compound & case & functional & remark & result \\
\hline
interstitial gallium near the interface between amorphous SiO$_{2}$ and amorphous InGaZnO$_{4}$ in model 2 & 0.5 Å into the amorphous InGaZnO4 from interface 2, bonded to 5 O at charge +3, bonded to 1 In + 3 O at charge +1 & HSE & one site in one model & total spin moment in charge state +1 0.00 μB; d$_{min}$ of the Ga atom (bond to O, q = +1) 1.832 Å; IAO atomic charge of Ga for the defect in charge state +1 0.65 e \\
a-InGaO (In:Ga = 1:5) & Ga atom (bonded to 4 O and 1 H; to 5 O without the defect; 1.85 Å from the defect) at an O vacancy holding two H (charge 0; as two H on metals; the missing O was bonded to 3 Ga; nearest metals Ga at 1.9 Å, Ga at 1.9 Å, Ga at 2.1 Å, Ga at 3.1 Å and Ga at 3.6 Å) & LAK on r2SCAN geometries & such values missed their lab check; a learned potential made the glass & gallium-71 quadrupolar coupling C_Q -29.2 MHz \\